Simulation summary

interstitial O in non-crystalline InGaZnO4, at a site where it rests at charge 0 as a peroxide ion, with O bonded to Ga at 1.87 Å, Zn at 2.24 Å, and O bonded to Zn at 2.02 Å, Zn at 2.17 Å, In at 2.31 Å by HSE06 (relaxed in HSE06) (remark: a learned potential made the glass; not checked against measurements, and a related check on crystals missed; the RPA puts such levels lower in energy; one site in one model; includes a lasting rearrangement of the glass) → transition level below conduction band (0/-2) 1.03 eV
cubic Sc2O3, substitutional Ir impurity at the Sc site, Wyckoff 8a site, 6-fold coordinated by O, mean neighbour distance 2.12 Å by hybrid DFT (HSE06) → distance from the Ir atom to its nearest neighbour, O (charge 0) 2.09 Å, displacement of the Ir atom from the lattice site (charge 0) 0.01 Å, distance from the Ir atom to its nearest neighbour, O (charge -1) 2.12 Å, displacement of the Ir atom from the lattice site (charge -1) 0.00 Å, distance from the Ir atom to its nearest neighbour, O (charge -3) 1.97 Å, displacement of the Ir atom from the lattice site (charge -3) 1.19 Å
hydroxylated (101) face of α-cristobalite SiO2 with 4.9 OH nm⁻² present as single silanols, band of the bend of OH bonded to Si (mixed with the Si-O stretch of OH bonded to Si; motion of the slab's own bonds; one mode per cell) at the reacting site before the step O-H* + Hf(MeCp)2Me(OMe) → O-Hf(MeCp)2Me* + MeOH, A_cell = 1.6 nm² by rev-vdW-DF2 (remark: not checked against measurements) → infrared intensity (per cell, field normal to the surface) 17 km/mol
monoclinic Ga2O3, Cl–Ca defect pair (Cl_O–Ca_Ga), charge +2, spin 1, on the Ga site with 4 O at a mean 1.84 Å and the O site with 3 Ga at a mean 1.91 Å, about C1 symmetry, nucleus: Ca with 6 O at 2.11 to 2.58 Å and 1 Cl at 2.60 Å, part of the defect, 2.18 Å from the atom with the most spin by DD-PBE0 on HSE06 geometries (remark: the isotropic part lacks core polarization) → isotropic ⁴³Ca hyperfine coupling a -4.22 MHz, axial ⁴³Ca hyperfine coupling b (A∥ = a + 2b) -1.53 MHz
HfZrO4 [Pc], N–La defect pair (N_O–La_Hf), polar orthorhombic phase, Hf and Zr in alternate (001) planes, charge +1, spin 1/2, on the O site with 2 Hf and 2 Zr at a mean 2.19 Å, about C1 symmetry, nucleus: N with 1 O at 1.36 Å, 1 Hf at 2.15 Å, 1 Zr at 2.15 Å and 1 La at 2.64 Å, part of the defect and with the most spin by r²SCAN on HSE06 geometries (remark: this charge is never the stable one) → quadrupole coupling eQVzz/h of ¹⁴N -6.21 MHz, net spin on the atom (in its Voronoi cell) 0.651 electrons
Zn_i in amorphous Zr2Al2O7, q = +1, EF = Eg/2 above the VBM, average of the lowest-energy sites of all cells by HSE06 on r²SCAN geometries (remark: not checked against measurements; a learned potential made the glass; charge or spin leaves the guest in some cells) → solution energy (against a free Zn atom) -0.05 eV
SiH2I2 adsorbed on Ni-terminated δ-Ni2Si(100) (axes b < a < c) precovered with 5.7 I per nm², 1.05 nm² cell by rev-vdW-DF2 (remark: an adsorbed state may be short-lived) → shortest bond from adsorbate Si to surface Ni 2.27 Å, shortest bond from adsorbate H to surface Ni 1.53 Å, shortest bond from adsorbate I to surface Ni 2.58 Å, longest I-Si bond length within the adsorbate 2.65 Å, longest Si-H bond length within the adsorbate 1.80 Å
GaN:Li,P (12.5 and 12.5 cat%, respectively), layered hexagonal structure with the layers fixed flat, 0 GPa, Ga36Li6P6N48 quasirandom supercell, single configuration by r²SCAN+rVV10 (remark: not checked against measurements) → energy relative to the wurtzite phase 353.0 meV per formula unit
cassiterite (SnO2), substitutional Ni impurity at the Sn site, charge +1, spin 1/2, about C2v symmetry, nucleus: Sn with 6 O at 2.05 to 2.11 Å, 4.13 Å from the atom with the most spin, mean of 4 alike by DD-PBE0 on HSE06 geometries (remark: the isotropic part lacks core polarization) → isotropic ¹¹⁹Sn hyperfine coupling a 9.90 MHz, axial ¹¹⁹Sn hyperfine coupling b (A∥ = a + 2b) -0.35 MHz
clean Mo(110) surface, band of the symmetric Mo-N stretch of NH2 bonded to two Mo (one mode per cell) at the reacting site after the step NH3 → NH2* + H* (NH3 dissociates at a bond to H), A_cell = 1.1 nm² by rev-vdW-DF2 (remark: not checked against measurements; the product may have lower forms) → infrared intensity (per cell, field normal to the surface) 0.8 km/mol
GeS2 with an amorphous structure, reaction Ge-S + H2S → Ge-SH + H-S of one molecule with one Ge-S bond, one 2.42-Å bond, selected as giving a low product energy, whose attacked Ge carries 2 S and whose leaving S carries 2 Ge set at 89° to the bond, molecule beside it prior to reaction by r²SCAN+rVV10 (remark: a learned potential made the glass) → Bader charge of the attacked Ge 0.88 e, Bader charge of the leaving S -0.80 e, Bader charge of the molecule's S 0.07 e, Bader charge of the transferred H 0.04 e
regular O atom (as a self-trapping site) near the interface of SiO2 on Si3N4, z = 2.5 Å into a-SiO2 (z = 0 at interface 1), bonding neighbors: 2 Si by DFT (r2SCAN) (remark: one site in one model; shallow levels aren't counted) → stable charge across the gap of amorphous Si3N4 0.00 e
metathesis reaction Ta(CH3)3Cl2 + Zn(C2H5)2 → Ta(C2H5)(CH3)3Cl + Zn(C2H5)Cl in the gas phase by PW6B95-D3(BJ)//ωB97X-D3(BJ) (remark: not checked against measurements) → reaction enthalpy at 298 K 26.5 kJ/mol
amorphous In-Ga-Zn oxide (In:Ga:Zn = 4:1:1), O atom (bonded to 2 In, 1 Ga and 1 Zn; to 1 In, 1 Ga and 1 Zn without the defect; 3.96 Å from the defect) at interstitial H (charge +1; as a hydroxyl; nearest metals Ga at 2.3 Å, Ga at 2.6 Å, In at 2.7 Å, Zn at 3.2 Å and In at 3.2 Å) by DFT (r2SCAN) (remark: such values missed their lab check; a learned potential made the glass) → quadrupole coupling C_Q of ¹⁷O 3.68 MHz, field-gradient asymmetry η 0.28
gaseous CrCp(OH), name: (cyclopentadienyl)(hydroxo)chromium by ωB97M-V//ωB97X-D3(BJ) → ground-state spin multiplicity 5
heavily Te-doped In2O3 (Ia-3) with 3.12% substitution on the In sublattice (9.5×10²⁰ cm⁻³), periodic supercell, dopant charge state q = 0, site next to 6 O, undoped r2SCAN cell parameters, site point group 3, SOC not included by TASK on r²SCAN geometries (remark: not checked against measurements; another form is close in energy, and other methods may prefer it) → shift of the valence band edge on doping (aligned at the host's cores) -0.045 eV, spectral weight kept by the valence band edge 92 %, share of the valence band edge on Te 0.2 %, shift of the conduction band edge on doping (aligned at the host's cores) 0.225 eV, spectral weight kept by the conduction band edge 79 %, share of the conduction band edge on Te 5.2 %